First-principles data

Q: What does RPBE//rev-vdW-DF2 give for the dissociation of adsorbed CH3N into adsorbed CH3 and N on the Al/Sc-terminated Al3Sc(111) surface (remark: not checked against measurements)?
A: The surface reaction energy ΔE, each adsorbate in its own cell is 0.28 eV.

Q: What does optB88-vdW//rev-vdW-DF2 give for the decomposition of surface-bound CH3CH2CH2CH to surface-bound CH3CH2CH2C and hydrogen adatom on Co(0001) (remark: not checked against measurements)?
A: The surface reaction energy ΔE, each adsorbate in its own cell is -0.57 eV.

Task: estimate the RPBE//rev-vdW-DF2 result for the reaction CO2* → CO* + O* on Mo/N-terminated β-Mo2N(001) (remark: not checked against measurements).
Answer: surface reaction energy ΔE, each adsorbate in its own cell -0.19 eV

Task: estimate the optB88-vdW//r²SCAN+rVV10 result for the reaction MoOCl4 → MoOCl3* + Cl* on clean (110) surface of tungsten (supercell area of 1.13 nm²) (remark: not checked against measurements).
Answer: reaction energy before product desorption, relative to the separated reactants, with the surface annealed -6.55 eV

Q: What does RPBE//rev-vdW-DF2 give for the reaction cyclo[C(CH)CCHCHCH]* → cyclo[C(CH)CCCHCH]* + H* on Si-terminated PtSi(011) (axes b < a < c) (remark: not checked against measurements)?
A: The surface reaction energy ΔE, each adsorbate in its own cell is 1.01 eV.

Q: What does HSE06-D3(BJ)//r²SCAN+rVV10 give for the reaction RuCpEt(CO)2 → Ru(C5H5)Et(CO)* + CO (RuCpEt(CO)2 = dicarbonyl(cyclopentadienyl)(ethyl)ruthenium) on non-crystalline TiO2 with 4.1 surface OH groups per square nanometer (supercell area of 1.46 nm²) (remark: not checked against measurements; one patch of a glass that a learned potential made)?
A: The ΔE, separated reactants → adsorbed products is 0.61 eV, the ΔE_r for non-interacting reactants going to non-interacting products is 0.94 eV and the E_des of the gaseous product is 0.33 eV.

Task: estimate the RPBE//rev-vdW-DF2 result for the dissociation step *CCHCCHCO → *CHCCHC + *CO on the (111) facet of Ni (remark: not checked against measurements).
Answer: surface reaction energy ΔE, each adsorbate in its own cell -0.86 eV

Q: What does optB88-vdW//r²SCAN+rVV10 give for the reaction [CH3O3S]* + MoCl5 → Cl* + [CH3O3S]MoCl4 at a full inhibitor layer of methanesulfonic acid (bound by MeSO3H + OH* → CH3SO3* + H2O; 3.6 per nm²), less one molecule per cell, on amorphous Al2O3 with 7.2 OH per nm² (1.11 nm² cell) (remark: not checked against measurements; in the adsorbed product the ligand only bridges to the surface; one patch of a glass that a learned potential made; the slab has a lower form)?
A: The ΔE, separated reactants → adsorbed products is -0.60 eV.

Task: estimate the rev-vdW-DF2 on r²SCAN+rVV10 geometries result for the reaction Si-CH3 + HF → Si-F + CH4 of one molecule with one Si-CH3 bond in Si27C18O45H54 supercell representing low-k OSG (SiCOH) with 2 terminal methyls per 3 Si (single site chosen for a low-energy transition state: bond length 1.83 Å, Si under attack with 3 O and 1 C neighbors, departing C with 3 H and 1 Si neighbors and angles to the bond of 110°, 111° and 113°) (remark: the same calculation in r2SCAN+rVV10 missed its lab check on reaction energies; the glass is a bond-switching model).
Answer: reaction energy E_rxn (w.r.t. the isolated molecule and bare glass, by-product outgassed, negative if downhill) -1.40 eV

Q: What does r²SCAN+rVV10//rev-vdW-DF2 give for the dissociation step *CHC(C)O → *CCO + *CH on the (110) facet of Mo (remark: not checked against measurements)?
A: The surface reaction energy ΔE, each adsorbate in its own cell is -0.86 eV.

Q: What does r²SCAN+rVV10 give for the reaction [C4H9S]* + Ru(tmm)(CO)3 → [C4H9S]Ru(tmm)(CO)2* + CO (Ru(tmm)(CO)3 = tricarbonyl(trimethylenemethane)ruthenium) at a full inhibitor layer of butanethiol (bound by BuSH + OH* → C4H9S* + H2O; 3.1 per nm²), less one molecule per cell, on non-crystalline Ta2O5 with 4.7 surface OH groups per square nanometer (supercell area of 1.27 nm²) (remark: not checked against measurements; one patch of a glass that a learned potential made; the slab has a lower form)?
A: The ΔE, separated reactants → adsorbed products is 0.59 eV and the ΔE_r for non-interacting reactants going to non-interacting products is 0.75 eV.

Task: estimate the rev-vdW-DF2//r²SCAN+rVV10 result for the reaction O-H* + Hf(NMe2)4 → O-Hf(NMe2)3* + HNMe2 (Hf(NMe2)4 = tetrakis(dimethylamido)hafnium) at a full inhibitor layer of acetylacetone (enol) (bound by Hacac + OH* → C5H7O2* + H2O; 2.8 per nm²) on w-CoO(0001) with a bridging OH density of 5.7 × 10¹⁴ cm⁻² (Co native oxide model) (supercell area of 1.40 nm²) (remark: not checked against measurements; this method nearly closes the oxide's gap).
Answer: ΔE, separated reactants → adsorbed products 0.31 eV and ΔE_r for non-interacting reactants going to non-interacting products 0.54 eV

Task: estimate the RPBE//rev-vdW-DF2 result for fluorine loss from adsorbed SiClF3 (SiClF3* → SiClF2* + F*) on the Ni/Si-terminated NiSi(010) slab with bulk axes b < a < c (remark: not checked against measurements).
Answer: surface reaction energy ΔE, each adsorbate in its own cell -0.49 eV

Task: estimate the r²SCAN+rVV10//rev-vdW-DF2 result for the elementary step Me-amd_ads + H2O2_ads → HMe-amd_ads + OOH_ads on the (111) facet of Cu (HMe-amd: N,N'-dimethylacetamidine, Me-amd: N,N'-dimethylacetamidinate) (remark: not checked against measurements).
Answer: surface reaction energy ΔE, each adsorbate in its own cell -0.18 eV

Task: estimate the r²SCAN+rVV10 result for the reaction Cl* + H* → HCl(g) (recombinative desorption) at neighbouring atoms of two dimers in one row (Si-Cl and Si-H) on H-passivated Si0.5Ge0.5(001)-2×1, except at the reaction site, pseudomorphic to Si with −2.0% in-plane strain (surface supercell of 2.36 nm²) (remark: not checked against measurements; one random arrangement of the alloy).
Answer: energy change of reaction, final state = separated products 3.23 eV, ΔE_r to the adsorbed product state, prior to desorption 2.97 eV and desorption energy of the gas-phase product 0.25 eV

Q: What does optB88-vdW//rev-vdW-DF2 give for the decomposition of surface-bound CH3NC(CH2)O to surface-bound CH3NC(CH)O and hydrogen adatom on Ru(10-11) (remark: not checked against measurements)?
A: The surface reaction energy ΔE, each adsorbate in its own cell is -0.12 eV.

Q: What does RPBE//rev-vdW-DF2 give for the CH2NH2* fragmentation step giving CH2* + NH2* on a CoSi(100) slab with an Co/Si mixed termination (remark: not checked against measurements)?
A: The surface reaction energy ΔE, each adsorbate in its own cell is -0.33 eV.

Q: What does r²SCAN+rVV10//rev-vdW-DF2 give for the reaction cyclo[C(CH2CH3)(Si)CHCHCHCH]* → (EtCp)* + Si* on Si-terminated CoSi2(111) (remark: not checked against measurements)?
A: The surface reaction energy ΔE, each adsorbate in its own cell is 0.00 eV.

Task: estimate the rev-vdW-DF2//r²SCAN+rVV10 result for the reaction [C4H12NSi]* + Mo(C6H6)2 → [C4H12NSi]Mo(C6H6)* + C6H6 at a full inhibitor layer of bis(dimethylamino)dimethylsilane (bound by SiMe2(NMe2)2 + H* → SiC4H12N* + C2H7N; 2.1 per nm²) on non-crystalline SiO2 with 4.1 surface OH groups per square nanometer (supercell area of 1.45 nm²) (remark: not checked against measurements; a structure isn't fully relaxed; one patch of a glass that a learned potential made; the slab has a lower form).
Answer: ΔE_r for non-interacting reactants going to non-interacting products 1.96 eV

Task: estimate the optB88-vdW//rev-vdW-DF2 result for the reaction Rh(CH3C(O)CC(CH3)O)(acac)* → Rh(acac)* + CH3C(O)CC(CH3)O* on Al/Rh-terminated RhAl(110) (acac: acetylacetonate) (remark: this method puts whole depositions too far uphill).
Answer: surface reaction energy ΔE, each adsorbate in its own cell -0.25 eV

Q: What does RPBE//rev-vdW-DF2 give for H2(a) → 2 H(a) over Pt(111) (remark: not checked against measurements)?
A: The surface reaction energy ΔE, each adsorbate in its own cell is -0.65 eV.

Task: estimate the rev-vdW-DF2 result for the dissociation of adsorbed AlH2I into adsorbed AlHI and H on the Al/Ir-terminated IrAl(110) surface (remark: this method puts whole depositions too far uphill; a bond is so stretched that an adsorbate may be little more than its pieces).
Answer: surface reaction energy ΔE, each adsorbate in its own cell -0.26 eV

Task: estimate the RPBE//rev-vdW-DF2 result for the dissociation of Ta((CH3)3CNH)(NH3)* into Ta(NH3)* and (CH3)3CNH* on N-terminated ε-TaN(10-11) (remark: this method puts whole depositions too far uphill).
Answer: surface reaction energy ΔE, each adsorbate in its own cell -0.05 eV

Q: What does rev-vdW-DF2//r²SCAN+rVV10 give for the reaction HBpin → C6H12BO2* + H* (by C-H scission, with the H going to the surface's N; HBpin = pinacolborane) on clean TiN(100) surface (supercell area of 1.16 nm²) (remark: not checked against measurements)?
A: The ΔE, separated reactants → adsorbed products is -0.17 eV.

Task: estimate the rev-vdW-DF2 result for the reaction SiFI* → SiI* + F* on Si-terminated ZrSi2(021) (axes c < a < b) (remark: not checked against measurements).
Answer: surface reaction energy ΔE, each adsorbate in its own cell -0.38 eV

Q: What does r²SCAN+rVV10//rev-vdW-DF2 give for HN(CH3)2* dissociation into N(CH3)2* and H* on the Si-terminated C49-TiSi2(021) surface (a < c < b) (remark: not checked against measurements)?
A: The surface reaction energy ΔE, each adsorbate in its own cell is -0.57 eV.

Task: estimate the r²SCAN+rVV10 result for the reaction SiH3* + H* → SiH2* + H2(g) (elimination from an adsorbed fragment; the group's H leaves with the other site's H) at an atom of a step's edge and the lower terrace's nearest (Si-SiH3 and C-H) on otherwise H-covered 4H-SiC(000-1) with bilayer steps (2.62 nm² cell) (remark: not checked against measurements).
Answer: energy change of reaction, final state = separated products 0.86 eV, ΔE_r to the adsorbed product state, prior to desorption 0.82 eV and desorption energy of the gas-phase product 0.04 eV

Q: What does ωB97M-V//r²SCAN+rVV10 with a CCSD(T) cluster correction give for the reaction O-H* + SiH4 → O-SiH3* + H2 on amorphous Si2N2O with surface coverages of 1.7 nm⁻² for NH2, 3.4 nm⁻² for OH and 3.4 nm⁻² for NH (supercell area of 1.18 nm²) (remark: not checked against measurements; its edge-sharing tetrahedra may be unusually reactive; one patch of a glass that a learned potential made; the slab has a lower form)?
A: The ΔE_r for non-interacting reactants going to non-interacting products is -1.04 eV.

Q: What does rev-vdW-DF2//r²SCAN+rVV10 give for the etch step (*Ge)2(*GeCl)SiCl → the surface without it + SiCl2(g) (SiCl2 leaving, with its neighbour's Cl; Ge in place of three of the site's Si neighbours) on Si(100)-(2×1), with one Cl on each dimer atom (1.18 nm² cell) (remark: not checked against measurements; for the first to leave a perfect terrace)?
A: The reaction energy with the products still adsorbed is 2.96 eV.

Task: estimate the HSE06-D3(BJ)//r²SCAN+rVV10 result for the reaction Ru(tmm)(CO)3 → Ru(tmm)(CO)2* + CO (Ru(tmm)(CO)3 = tricarbonyl(trimethylenemethane)ruthenium) at a full inhibitor layer of trichloro(propyl)silane (bound by Si(nPr)Cl3 + H* → SiC3H7Cl2* + HCl; 2.6 per nm²), less one molecule per cell, on amorphous Si3N4 with 4.3 NH2 and 4.3 NH per nm² (1.16 nm² cell) (remark: not checked against measurements; its edge-sharing tetrahedra may be unusually reactive; one patch of a glass that a learned potential made; the slab has a lower form).
Answer: ΔE, separated reactants → adsorbed products 1.29 eV and ΔE_r for non-interacting reactants going to non-interacting products 1.43 eV

Task: estimate the RPBE//rev-vdW-DF2 result for the reaction SiBr* → Br* + Si* on Si-terminated hexagonal MoSi2(10-11) (remark: not checked against measurements; the surface itself rearranges).
Answer: surface reaction energy ΔE, each adsorbate in its own cell -0.06 eV

Q: What does RPBE//rev-vdW-DF2 give for the dissociation of adsorbed Al(C2H5)Cl into adsorbed Al(C2H5) and Cl on the Al/Co-terminated CoAl(110) surface (remark: this method puts whole depositions too far uphill)?
A: The surface reaction energy ΔE, each adsorbate in its own cell is -0.20 eV.